Simulation summary

RPBE predicts that one Ag adatom at the triangular-microfaceted B step of the Hf(0001) surface (remark: the same calculation in r2SCAN+rVV10 missed its lab check on barriers; the program warned about an electronic state) has a step-edge crossing barrier for a downward hop, referenced to the adatom at the upper edge of 0.572 eV and a ΔE_ES for the hopping mechanism, E_TS(descent) − E_TS(terrace) of 0.533 eV.
r²SCAN+rVV10 predicts that a single Zr adatom at an A step (with a square microfacet) of Os(0001) (remark: this method missed its lab check on barriers; the program warned about an electronic state) has a step-edge crossing barrier for a downward hop, referenced to the adatom at the upper edge of 0.719 eV and a step-descent barrier by exchange, from the upper step edge of 1.015 eV.
RPBE predicts that a single Co adatom at a close-packed step of V(110) (remark: the same calculation in r2SCAN+rVV10 missed its lab check on barriers; the adatom is metastable, as it's lower once it enters or rearranges the surface; the program warned about an electronic state; functionals disagree on its spin) has a step-edge crossing barrier for a downward hop, referenced to the adatom at the upper edge of 1.270 eV and a step-descent barrier by exchange, from the upper step edge of 0.328 eV.